4H-SiC, Mg_{C} defect, 4H structure, Mg displaced from the quasi-cubic C site on relaxation, defect charge +2, 2 unpaired spins / PBEsol (partly with r2SCAN force constants) + T-matrix (remark: not checked against measurements; the defect's scattering is probably a little low; a weak resonance can come from the cell's size; leaves out scattering by the defect's spin or reorientation; from a small supercell, whose images affect the defect strongly) / ν_res for phonon scattering 3.0 THz